r2SCAN meta-GGA predicts that CaYRh4 in F-43m has an E_f of -0.63 eV/atom.